First-principles data

Compound & Space group & Theory & Result \\
\hline
CoRh$_{2}$Pt$_{6}$ & Fmmm, #69 & r²SCAN & site moments (Co) 2.36 μB; site moments (Rh) 0.90 μB \\
LaIrAuSn2 & P21/m & r²SCAN & states at the Fermi level 0.49 per eV per atom \\
Cs$_{3}$LaNb$_{2}$O$_{8}$ & P$\bar{3}$m1, #164 & r²SCAN & mean Bader basin volume (Cs) 35.7 Å³; mean Bader basin volume (La) 19.1 Å³; mean Bader basin volume (Nb) 11.6 Å³; mean Bader basin volume (O) 19.2 Å³ \\
HfNbPd & P4/nmm & r²SCAN & states at the Fermi level per eV per atom of its element (Hf 5d) 0.80; states at the Fermi level per eV per atom of its element (Nb 4d) 0.84; states at the Fermi level per eV per atom of its element (Pd 4d) 0.15 \\
TlV(SO4)2 & P-3 & r2SCAN+U shifted to the HSE06 gap & onset of direct absorption at 1 per μm 3.47 eV; theoretical onset above band gap 0.19 eV; onset of direct absorption at 10 per μm 5.06 eV; direct absorption at 589 nm 0.00 per μm; efficiency of an ideal solar cell 0.5 μm thick by direct absorption 0.9 % \\
Ra$_{2}$AmF$_{8}$ & C2/m, #12 & r²SCAN & electron density of states mass 17 m_e; effective density of conduction states at 300 K 1.8e+21 per cm³; distance to the next conduction band of its spin 0.13 eV; distance to the conduction bottom of the other spin 1.91 eV; hole mass 6.3 m_e; hole density of states mass 8.6 m_e \\
Cs$_{2}$Mn$_{3}$Cl$_{8}$ & C2/m, #12 & r2SCAN+U+rVV10 & energy of formation -1.84 eV/atom \\
Hf$_{2}$Ni$_{3}$IrSi$_{4}$ & P$\bar{4}$m2, #115 & r²SCAN & theoretical band gap with spin-orbit coupling 0.00 eV \\
La$_{3}$BiSb$_{2}$ & Immm, #71 & r2SCAN+rVV10 & nearest neighbours (La–Sb) 3.26 Å; nearest neighbours (La–Bi) 3.28 Å \\
YPtZnAl$_{2}$ & I4mm, #107 & r²SCAN & field gradient Vzz (Y) 5.81 ×10²¹ V/m²; field gradient's asymmetry (Y) 0.00; field gradient Vzz (Zn) -2.10 ×10²¹ V/m²; field gradient's asymmetry (Zn) 0.00; quadrupole coupling size (Zn) 6.20 MHz; highest NQR line (Zn) 1.86 MHz \\
Sc$_{6}$Ir$_{5}$Pd & Cmmm, #65 & r²SCAN & theoretical band gap 0.00 eV \\
C17H16ClCuN3O2 & P21 & r2SCAN+rVV10 & site moments (Cu) 0.63 μB; site moments (Cl) 0.07 μB \\
BaLaZnNbO$_{6}$ & P1, #1 & r²SCAN & electron density of states mass 6.7 m_e; effective density of conduction states at 300 K 4.4e+20 per cm³; distance to the next conduction band 0.11 eV; hole mass 1.1 m_e; hole density of states mass 2.6 m_e; effective density of valence states at 300 K 1.1e+20 per cm³ \\
ScCoPt2 & P4/mmm & r²SCAN & states at Fermi level with spin-orbit coupling 0.33 per eV per atom; cohesive energy with spin-orbit coupling 5.56 eV/atom \\
Br4 Cd1 I1 In1 & C2/m & r2SCAN+rVV10 & mean Bader basin volume (Cd) 21.4 Å³; mean Bader basin volume (In) 19.2 Å³; mean Bader basin volume (I) 48.4 Å³; mean Bader basin volume (Br) 39.6 Å³ \\
BaMgAgSn$_{2}$ & I$\bar{4}$m2, #119 & r²SCAN & quadrupole coupling size (Mg) 3.73 MHz; highest NQR line (Mg) 1.12 MHz; field gradient Vzz (Ag) -2.53 ×10²¹ V/m²; field gradient's asymmetry (Ag) 0.00; field gradient Vzz (Sn) -11.2 ×10²¹ V/m²; field gradient's asymmetry (Sn) 0.90 \\